Simulation summary

We ran PET-MAD-S 1.6 (machine-learned potential) on hexagonal V4HfC3 (P6_3/mmc) (-1% uniaxial strain parallel to [0001]) and found that its energy relative to the unstrained cell is 1.163 meV/atom and its uniaxial stress, positive in tension is -3.304 GPa. When ZnS (P63mc) (+1.6% biaxial strain in the (0001) plane, other dimensions held) is calculated with Stillinger-Weber (force field), the energy relative to the unstrained cell is 4.856 meV/atom and the mean in-plane stress, positive in tension is 2.387 GPa. We ran SevenNet-0 (machine-learned potential) on a freestanding sheet of SnHfSe4 (+2% uniaxial strain along the shortest lattice vector) and found that its energy relative to the unstrained cell is 1.990 meV/atom and its uniaxial stress, positive in tension is 0.742 N/m. We ran DFT-PBEsol on tetragonal Ru2Si3 (-4.5% uniaxial strain parallel to [001]) (remark: doubtful) and found that its energy relative to the unstrained cell is 25.43 meV/atom. We ran PET-MAD-S 1.6 (machine-learned potential) on wurtzite AlN (P63mc) (-1.6% uniaxial strain along [11-20]) and found that its energy relative to the unstrained cell is 2.747 meV/atom and its uniaxial stress, positive in tension is -5.437 GPa. When ZnGeCSe (I212121) (+4.5% biaxial strain in the (100) plane) is calculated with SevenNet-l3i5 (machine-learned potential), the energy relative to the unstrained cell is 22.14 meV/atom and the mean in-plane stress, positive in tension is 4.371 GPa. We ran MACE-MPA-0 (machine-learned potential) on orthorhombic TiSi (Cmmm) ([001] axis strained by -3.6%, remaining dimensions unchanged) and found that its energy relative to the unstrained cell is 16.75 meV/atom and its uniaxial stress, positive in tension is -10.91 GPa. When cubic BaTiO3 (Pm-3m) (-0.5% uniaxial strain along [110]) is calculated with PET-OMAD-S (machine-learned potential), the energy relative to the unstrained cell is 0.272 meV/atom and the uniaxial stress, positive in tension is -1.401 GPa.